Calculated properties

| Crystal | Space group | Case | Method | Remark | Result |
|---|---|---|---|---|---|
| cubic BAs | F-43m | interstitial Cu | r²SCAN with HSE06 band edges | a lower state may be missing | most positive thermodynamically stable charge state 1 e; lowest stable net charge 0.00 e |
| amorphous HfO2 bearing 6.7 fluorine atoms per square nanometer | - | reaction aniline → NHPh* + H* (by N-H scission), 1.19 nm² cell, gas at 10 Pa | transition-state theory on rev-vdW-DF2//r²SCAN+rVV10 | this method missed its lab check on sticking probabilities; one patch of a glass that a learned potential made; the slab has a lower form; with estimated vibrations | log10 of the reverse rate constant in s⁻¹ at 250 °C 12.3 |
| thermal ALD of Ru on Ru(0001) from Ru(C2H5)Cp(CO)2, then N2O | - | doses: 10 Pa for 2 s then 100 Pa for 10 s, with 5 s purges | a mean-field microkinetic model on RPBE//rev-vdW-DF2 (worse than guessing on published processes) | this model missed its lab check; the model has no sink for the precursor's carbon, so any that stays limits growth; self-limited growth | net Ru gain per ALD cycle at a substrate temperature of 400 °C 0.33 atoms/nm² |
| bulk InAs (F-43m) in which 3.12% of the indium sites are occupied by tin (impurity density 5.6×10²⁰ cm⁻³) | - | periodic array of neutral dopants, at the undoped r2SCAN+rVV10 lattice, no spin-orbit coupling | LAK on r²SCAN geometries | not checked against measurements; the sampled k-points may miss some valleys | Fermi energy measured from the bottom of the conduction band in the dopant-free host with as many added electrons and a uniform neutralizing background 1.182 eV |
| bimolecular gas-phase exchange MoF6 + Al(CH3)3 → Mo(CH3)F5 + Al(CH3)2F | - | - | ωB97X-D3(BJ) | - | reaction entropy change ΔS at 298 K and a pressure of 1 bar 17.3 J/(mol K); zero-point energy correction to the reaction enthalpy 6.5 kJ mol⁻¹ |
| a-In-Zn-O (cation ratio In:Zn = 1:1) | - | defect-free | LAK ΔSCF on r²SCAN geometries | such values missed their lab check; a learned potential made the glass | change in the mean binding-energy difference O 1s less In 3d (relative to crystalline In2O3, mean over 4 quenched samples) -0.06 eV; change in the mean binding-energy difference O 1s less In 3d (relative to crystalline In2O3, lowest of 4 quenched samples) -0.14 eV; change in the mean binding-energy difference O 1s less In 3d (relative to crystalline In2O3, highest of 4 quenched samples) 0.00 eV; 1 × standard deviation of the change in the average binding-energy difference, O 1s minus In 3d, over 4 melt-quenched models 0.06 eV; change in the mean binding-energy difference O 1s less Zn 2p (relative to crystalline ZnO, mean over 4 quenched samples) -0.52 eV; change in the mean binding-energy difference O 1s less Zn 2p (relative to crystalline ZnO, lowest of 4 quenched samples) -0.58 eV |
| a-In-Ga-O (cation ratio In:Ga = 1:1) | - | H atom (neighbours Ga at 1.66 Å (which has 3 O), In at 2.26 Å (5 O); nearest O at 2.65 and 2.79 Å) at an O vacancy holding two H (charge +2; as one H on metal and a hydroxyl; the missing O was bonded to 2 In and 1 Ga; nearest metals Ga at 1.9 Å, In at 2.3 Å, In at 2.3 Å, Ga at 3.6 Å and In at 3.7 Å) | r2SCAN | such values missed their lab check, which had only other elements; a learned potential made the glass | ²H QCC (C_Q) 0.060 MHz; ηQ 0.23 |
| a-InGaZnO4 (low density, 5.24 g/cc) | - | Ga atom (bonded to 4 O; 3.71 Å from the defect) at an O vacancy holding one H (charge +1; as H on metal; the missing O was bonded to 1 In and 2 Zn; nearest metals Zn at 1.8 Å, In at 2.2 Å, Zn at 2.9 Å, Ga at 3.1 Å and Ga at 3.2 Å) | HSE06 on r²SCAN geometries | such values missed their lab check; a learned potential made the glass | nuclear quadrupole coupling constant C_Q of ⁷¹Ga 19.2 MHz |
| O-vacancy defect near the interface of an amorphous SiO2 film on amorphous InGaZnO4 | - | 2.2 Å into the amorphous InGaZnO4 from interface 1, at a site bonded to 1 Ga + 1 In + 1 Zn | TASK | one site in one model; a metastable level in HSE06; the same calculation in HSE06 missed its lab check | thermodynamic charge-state transition energy (+1/0) measured from the valence band top of amorphous InGaZnO4 1.12 eV |
| gaseous GaFCl | - | name: chlorofluorogallium | binary-encounter-Bethe (BEB) theory on Hartree-Fock orbitals with an ωB97M-V threshold | not checked against measurements | energy of the electron-impact ionisation cross-section maximum 84 eV |
| amorphous oxide with a metal composition of In:Ga:Zn = 10:1:1 | - | Zn atom (bonded to 4 O; 3.44 Å from the defect) at interstitial H (charge -1; as a hydroxyl; nearest metals In at 2.5 Å, In at 2.6 Å, In at 2.8 Å, In at 2.8 Å and Zn at 3.4 Å) | LAK on r²SCAN geometries | such values missed their lab check; a learned potential made the glass; it may ionize in a larger cell; metals trap two of the electrons, and in HSE06 such forms are almost never as stable as charge +1; the sign means little, as η is near 1 | zinc-67 quadrupolar coupling C_Q -17.7 MHz |
| gas-phase reaction WF6 + SiH3NHSiH3 → W(N(SiH3)2)F5 + HF | - | second reactant: a molecular model of an imide bridge; surface modeled: silicon nitride | PBE0-D3(BJ)//ωB97X-D3(BJ) | not checked against measurements | enthalpic barrier at 298 K from infinitely separated reactants along the singlet reaction path 102.1 kJ mol⁻¹ |
| gaseous MoBr2(CO)⁻ | - | quartet, anion of: dibromo(carbonyl)molybdenum | B2GP-PLYP-D3(BJ)//ωB97X-D3(BJ) | the doublet is spin-contaminated, so the true gap may differ much | E_elec(S = 1/2) − E_elec(S = 3/2) 0.00 eV |
| substitutional H on an O site in amorphous gallium zinc oxide (Ga/Zn = 5/1) | - | mean over sites, Fermi level at the conduction band minimum, against ½O2 and ½H2 | HSE06 | a learned potential made the glass; not checked against measurements | E^f (q = +1) 4.13 eV; E^f (q = -1) 4.31 eV |
| non-defect Hf-O bond near the interface of a-In2O3 covered by a-HfO2 | - | 2.0 Å into the amorphous HfO2 from interface 1, total charge 0, reaction: among the atoms of Hf-O + HF, a step that breaks In-O, In-O, In-O, In-O, In-O, Hf-O, Hf-O, Hf-F, Hf-O, Hf-O and Hf-F and forms In-O, In-O, In-O, In-O, Hf-O, Hf-O, Hf-F, Hf-F, Hf-O and Hf-O | r²SCAN+rVV10 | one path at one site in one model; a more direct path may be much lower; may include a change elsewhere in the stack; not checked against measurements | forward barrier height 1.41 eV; reverse activation energy 0.87 eV |
| α-cristobalite SiO2(101) with 4.9 single silanols per nm² | - | C atom (in C2H7OSi; bonded to 3 H and Si; one of 2 alike) of the adsorbed product of the step O-SiMe2(NMe2)* + H2O → O-SiMe2(OH)* + HNMe2 (earlier: SiMe2(NMe2)2 binds at O-H and loses NMe2 as HNMe2), coverage 0.61 per nm² | PBEsol ΔSCF on r²SCAN+rVV10 geometries | its lab check passed, but had no case like this; the product may have lower forms | binding energy Eb of the carbon 1s level with respect to the vacuum level of the surface without adsorbates (calibrated to one measured line) 289.96 eV |
| Σ67 (337)[1-10] symmetric tilt grain boundary in fcc Rh | - | - | r2SCAN | a lower structure may exist | shortest rhodium-rhodium distance 2.46 Å |
| H interstitial in amorphous In-Ga-Zn-O (In:Ga:Zn = 2:1:2) | - | 161-atom sample no. 2 | r2SCAN | a learned potential made the glass; the activation energy is too high, to judge by measurements | percolation threshold energy for long-range hopping above the most stable site, charge state +1 1.46 eV |
| monoclinic (P21/c) ZrO2 with Bi on 12.5% of the cation sites and compensating vacancies on 3.12% of the O sites | - | stress-free, one quasi-random Zr28Bi4O62 cell | r²SCAN+rVV10 | the monoclinic phase is strongly distorted | average Bader charge of Bi 1.97 e; average Bader charge of Zr 2.68 e; average Bader charge of O -1.34 e |
| GaN | P63mc, no. 186 | substitutional S on the N site at a mixed-type threading dislocation with b = a + c, Burgers vector 1/3⟨11-23⟩, line along [0001], glide plane (1-100), lowest core structure found, one defect per 10.4 Å of line | r2SCAN | not checked against measurements | Fermi level above the bulk VBM at which the defect at the core changes between charge states +1 and 0 1.48 eV; Fermi level above the bulk VBM at which the defect at the core changes between charge states 0 and -1 1.54 eV |
| baddeleyite (O2Zr) | - | Nb_Zr | r²SCAN with HSE06 band edges | less sure for a partly filled d or f shell; the host's gap may be too narrow; this method missed its lab check | (+/0) charge transition level above the VBM 3.92 eV; (+/0) charge transition level below the CBM 1.28 eV; (0/−) charge transition level above the VBM 4.42 eV; (0/−) charge transition level below the CBM 0.79 eV |
| P-doped silica glass (PSG, atomic P/Si = 1/8, Si32P4O74 supercell) | - | reaction P-O + HF → P-F + H-O of one molecule with one P-O bond, at one 1.59 Å bond picked for a low product, with the attacked P bonded to 4 O, and the leaving O to 2 P at an angle of 132° to the bond, in the product | r²SCAN+rVV10 | the glass is a bond-switching model | r(P_attacked–O_leaving) 3.82 Å; P–F distance (attacked atom to the molecule's F) 1.55 Å; distance of the transferred hydrogen atom from the molecule's fluorine atom 3.36 Å; O(leaving)–H(transferred) distance 1.01 Å |
| gaseous MoClBr3 | - | name: tribromochloromolybdenum | ωB97X-D3(BJ) | - | q_Hirshfeld(Mo) 0.52 e; q_Hirshfeld(Cl) -0.15 e; net charge on each Br atom from Hirshfeld population analysis -0.12 e; spin population (Hirshfeld) of the molybdenum atom 1.54; spin population (Hirshfeld) of the chlorine atom 0.11; Hirshfeld atomic spin population of each Br 0.12 |
| reaction Al(CH3CH(CH2)CH3)3Cl* + Ti(CH3)Cl2* → Al(CH3CH(CH2)CH3)2Cl* + Ti(CH3CH(CH2)CH3)(CH3)Cl2* on Al-terminated γ-TiAl(110) | - | - | harmonic transition-state theory on r²SCAN+rVV10//rev-vdW-DF2 | the same calculation in rev-vdW-DF2 missed its lab check on barriers; the energy of spin polarization is rev-vdW-DF2's; the slab's lower magnetic state isn't used | base-10 logarithm of the per-site forward rate constant in s⁻¹ at 200 °C and unit coverages 2.7; base-10 logarithm of the per-site forward rate constant in s⁻¹ at 300 °C and unit coverages 4.4; base-10 logarithm of the per-site forward rate constant in s⁻¹ at 400 °C and unit coverages 5.5 |
| amorphous oxide with a metal composition of In:Ga:Zn = 4:1:1 | - | Ga atom (bonded to 4 O and 1 H; to 6 O without the defect; 1.74 Å from the defect) at an O vacancy holding one H (charge -1; as H on metal; the missing O was bonded to 2 In, 1 Ga and 1 Zn; nearest metals Zn at 1.8 Å, In at 1.8 Å, Zn at 2.5 Å, In at 2.7 Å and In at 3.5 Å) | LAK on r²SCAN geometries | such values missed their lab check; a learned potential made the glass; it may ionize in a larger cell; metals trap two of the electrons, and in HSE06 such forms are almost never as stable as charge +1 | nuclear quadrupole coupling constant C_Q of ⁷¹Ga -18.2 MHz |
| CW | P-6m2, no. 187 | Ru diffusion via vacancies, on C's site, paired with a vacancy of C | r2SCAN | this method missed its lab check; an upper bound | Ea for diffusion at constant cv 2.60 eV |
| MgO | Fm-3m | V on Mg's site, neutral, 3 unpaired electrons, 1e20 defects/cm³ | r²SCAN + T-matrix and Boltzmann transport | this method missed its lab check; leaves out scattering by the defect's spin or reorientation | relative decrease in lattice thermal conductivity κL at 300 K 9.7 %; additional thermal resistivity at 300 K 2.0 m K/kW |
| solid Ga(C7H9N)Cl3 (C7H9N has SMILES Cc1cncc(C)c1) | - | molecular crystal, space group P-1, 2 formula units per primitive cell | PBE0-D4//rev-vdW-DF2 | the same calculation in rev-vdW-DF2 missed its lab check on differences between like compounds; melting and decomposition are ignored; this method overstates metal-organics' vapor pressures, on average over tenfold; a very soft mode may overstate the entropy and pressure | log10 vapour pressure (Pa) at 25 °C -3.7; log10 vapour pressure (Pa) at 100 °C 0.4; log10 vapour pressure (Pa) at 150 °C 2.3; log10 vapour pressure (Pa) at 200 °C 3.8; sublimation point at 1 Torr 417 K |
| an adlayer of chd on Al-terminated RuAl(100) | - | 1.07 nm² cell, chd: 1,3-cyclohexadiene | optB88-vdW//rev-vdW-DF2 | not checked against measurements; a forced packing, past saturation | average adsorption energy per adsorbate at a coverage of 3.7 nm⁻² (negative if bound) -1.06 eV |
| t-Hf0.5Zr0.5O2:Ba (P42/nmc) with 3.12% Ba on the cation sublattice and 1.56% charge-compensating V_O on the O sublattice | - | clamped to the polar phase's (111) plane at 0% biaxial strain, in its own lowest orientation, one quasi-random Zr16Hf15BaO63 cell | r²SCAN+rVV10 | the tetragonal cell is distorted, and is tetragonal only on average | effective coordination number of O 3.4; average length of bonds to O 2.150 Å |
| the reaction Ir(cod)* → Ir* + cod* on Si-terminated IrSi(011) (axes b < a < c) | - | cod: 1,5-cyclooctadiene | harmonic transition-state theory on optB88-vdW//rev-vdW-DF2 | the same calculation in rev-vdW-DF2 missed its lab check on barriers; only an estimate, as no saddle converged | log10 k_fwd (s⁻¹) at 200 °C -10.1; log10 k_fwd (s⁻¹) at 300 °C -5.8; log10 k_fwd (s⁻¹) at 400 °C -2.8; log10 of the reverse rate coefficient in s⁻¹ per surface site at 300 °C, for unit coverages of the reacting species 7.7 |
| clean Ru(0001) surface versus an a-SiO2 surface with 4.1 OH groups per nm² | - | initial uptake of (2,4-dimethylpentadienyl)(ethylcyclopentadienyl)ruthenium after the inhibitor aniline (100 Pa; a layer with a one-molecule gap in each cell wherever it stays), precursor at 10 Pa | transition-state theory on optB88-vdW//r²SCAN+rVV10 (no better than guessing on published processes) | r2SCAN+rVV10 missed its lab check on sticking probabilities; first steps on ideal surfaces, not a film's selectivity; one patch of a glass that a learned potential made; the slab has a lower form; this approach missed its lab check on selectivity; uptake on Ru(0001) may be too high; uptake on SiO2 is rough | log10(R_Ru(0001)/R_SiO2) for uptake at 250 °C 4.3; log10(R_Ru(0001)/R_SiO2) for uptake at 350 °C 3.4 |